crystal	case	functional	remark	result
Si(111) with one H bonded to every outermost Si atom	etch step (*Si)2Si(OH)2 + HF(g) → (*Si)SiF(OH)2 + *SiH (HF breaking the Si-Si back bond; once the site has reacted with 1 H2O), 1.15 nm² cell	RPBE//r²SCAN+rVV10	r2SCAN+rVV10 missed its lab check on barriers	ΔE‡ relative to the adsorbed state 1.74 eV; E_TS relative to the separated reactants 1.44 eV; reverse activation energy 2.16 eV
amorphous SiO2 with 4.1 OH per nm²	etch step (*O)2SiF2 + HF(g) + HF(g) → (*O)SiF3 + *OH + HF(g) (HF breaking the Si-O back bond, with a second HF as the proton's relay; once the site has reacted with 1 HF), at a site where one Si atom starts bonded to F at 1.57, F at 1.58, O at 1.59, O at 1.61 Å, 1.45 nm² cell	HSE06-D3(BJ)//r²SCAN+rVV10	r2SCAN+rVV10 missed its lab check on barriers; one patch of a glass that a learned potential made; one site of one small amorphous model; the surface is metastable, as it has a lower form	ΔE‡ relative to the adsorbed state 1.35 eV; E_TS relative to the separated reactants 0.15 eV; activation energy of the reverse reaction, measured from the adsorbed products 1.25 eV